First-principles data

bixbyite In2O3 [No. 206], vanadium-on-In substitution, charge +1, spin 1/2, on the In site with 6 O at a mean 2.19 Å, about C2 symmetry, nucleus: In with 6 O at 2.17 to 2.27 Å, 3.78 Å from the atom with the most spin, mean of 2 alike; HSE (remark: rough, as it's sensitive to the k-mesh; the isotropic part lacks core polarization); isotropic ¹¹⁵In hyperfine coupling a 7.88 MHz; axial ¹¹⁵In hyperfine coupling b (A∥ = a + 2b) 0.50 MHz